Formula & Space group & Case & Functional & Remark & Result & observed \\
\hline
HfZrTiS6 & Cm & +2.4% uniaxial strain along [010] & HSE06+D3(BJ) & - & theoretical energy gap 1.31 eV & - \\
Ag2 Ba1 Mg1 Pd2 & P-3m1, no. 164 & - & PET-OMAD-S (machine-learned potential) & - & elastic stiffness coefficient c$_{11}$ 85.34 GPa; elastic stiffness coefficient c$_{12}$ 76.52 GPa; elastic stiffness coefficient c$_{13}$ 22.69 GPa; elastic stiffness coefficient c$_{33}$ 83.34 GPa; elastic stiffness coefficient c$_{44}$ 10.78 GPa & - \\
cubic hafnium(IV) nitride & I-43d, no. 220 & under uniaxial strain of +3% in the [110] direction, other dimensions fixed & r2SCAN meta-GGA & without LO-TO splitting & highest-frequency Γ mode without LO–TO splitting 695 cm^-1 & - \\
L12 Ni3Sn & Pm-3m & +1.6% uniaxial strain along [001], other dimensions held & PET-OMAD-S (machine-learned potential) & without LO-TO splitting & highest-frequency Γ mode without LO–TO splitting 251 cm^-1 & - \\
Nb1 Ru3 Ta1 Ti1 & P3m1, no. 156 & - & PET-MAD-S 1.6 (machine-learned potential) & - & ΔH$_{f}$ -0.49 eV per atom & - \\
wurtzite silicon carbide & - & uniaxially strained by +1% along [11-20] & HSE06 hybrid DFT & - & theoretical E$_{g}$^dir 4.999 eV & unstrained SiC (3C, F-43m): smallest direct gap 6.0 eV (298 K) \\
Ge3 Si1 & R3m, no. 160 & (0001) in-plane biaxial strain of +2%, no out-of-plane cell relaxation & rMS-RPBEl & - & theoretical energy gap 0.23 eV & - \\
B2 Co2 Hf1 & I4/mmm, no. 139 & - & DFT (PBEsol) & - & B$_{0}$ 267 GPa & - \\
Ca2 Ga1 Pt2 & Immm, no. 71 & - & BEEF-vdW & - & atomic volume 22.0 A^3/atom & - \\
C6 Hf1 Nb2 Ta3 & P3m1, no. 156 & - & DFT (PBEsol) & - & B$_{0}$ 320 GPa & - \\
F4 Lu1 S4 Sc3 & I4mm, no. 107 & (110) in-plane biaxial strain of +2.25%, no out-of-plane cell relaxation & r2SCAN meta-GGA & - & softest optical mode frequency at q = 0 (negative if unstable) 55.49 cm^-1 & - \\
Au1 Mn1 Nb1 Ti1 & P4mm, no. 99 & - & PET-OMat-S (machine-learned potential) & - & Voigt–Reuss–Hill shear modulus 51.43 GPa; Hill-averaged Young's modulus 136.9 GPa; elastic stiffness coefficient c$_{11}$ 178.3 GPa; elastic stiffness coefficient c$_{12}$ 122.0 GPa; elastic stiffness coefficient c$_{13}$ 103.7 GPa; elastic stiffness coefficient c$_{33}$ 195.6 GPa & - \\